Q: What does r2SCAN give for triclinic AgBi6O4(PO4)4 (P-1)?
A: The stiffness coefficient c45 is 9.8 GPa, the stiffness coefficient c46 is 3.3 GPa and the stiffness coefficient c56 is 9.9 GPa.